compound	case	functional	remark	Ga 2p3/2 core ionization energy (relative to the vacuum level of the surface with no adsorbate, calibrated using one experimental peak) [eV]
bare β-Ga2O3 (010) surface	surface Ga atom (bonded to 3 O, and to N of the adsorbate; 0.3 Å below the adsorbate-free surface's top heavy atom) beside reacted SiH(NMe2)3 (split into C4H12N2Si (on Ga and O), H (on Ga) and C2H6N (on Ga)), coverage 0.73 × 10¹⁴ cm⁻²	HSE06 ΔSCF on r2SCAN+rVV10 geometries	its lab check passed, but had no case like this; the surface is metastable, as it has a lower form; its calibration, in a metal, may not carry over; other products may be lower	1123.29